| Compound | Case | Theory | Remark | Core-level Hf 4f binding-energy shift (relative to the mean line inside the monoclinic HfO2 without the defect) [eV] |
|---|---|---|---|---|
| monoclinic HfO2(001) film on an amorphous SiO2 substrate | Hf atom (bonded to 5 O at 2.00 to 2.63 Å and 1 Hf at 3.24 Å; 1.7 Å from the defect's centre; 1.1 Å into the monoclinic HfO2 from the interface) at an O vacancy (charge 0; 0.7 Å into the monoclinic HfO2 from the interface) in a stack | HSE06 ΔSCF | atoms' shifts narrowly missed their lab check; one small model of the interface; the frozen core made Hf's shifts 21% too large in test molecules | -0.69 |